First-principles data

Within r2SCAN+rVV10, SiMe3Cl adsorbed on bare amorphous Al2O3 (coverage 0.90 per nm², reacted: split into SiC3H9 (on O) and Cl (on Al), 1 Si-Cl bond opened) (remark: not checked against measurements; one small patch, and a learned potential made the glass; other products may be lower) is found to have a reactive chemisorption energy, gas-phase reference (negative = exothermic) of -2.39 eV.
SiH3(NiPr2) adsorbed on the chlorine-terminated Si0.5Ge0.5(100) surface with a (2×1) dimer reconstruction and a single Cl on each dimer atom (coverage 0.82 per nm², reacted: split into SiC6H16NCl (with Cl from the surface, unbound) and H (on Ge), 1 Si-H bond opened) was studied in RPBE-D3//r2SCAN+rVV10 (remark: not checked against measurements; one random arrangement of the alloy; other products may be lower), where its reactive chemisorption energy, gas-phase reference (negative = exothermic) equals -0.89 eV.
Within ωB97M-V//r2SCAN+rVV10, EtSH adsorbed on bare amorphous HfO2 (coverage 0.84 per nm², reacted: split into C2H5S (on Hf) and H (on O), 1 S-H bond opened) (remark: not checked against measurements; one small patch, and a learned potential made the glass; other products may be lower) is found to have a reactive chemisorption energy, gas-phase reference (negative = exothermic) of -2.18 eV.
Within r2SCAN+rVV10, Hf(NMe2)4 adsorbed on GaAs(110), with one OH on each top Ga and one H on each top As (coverage 0.74 per nm², reacted: HfC8H26N4 (with H2 from the surface, on O)) (remark: not checked against measurements; the surface is metastable, as it has a lower form; other products may be lower) is found to have a reactive chemisorption energy, gas-phase reference (negative = exothermic) of -4.11 eV.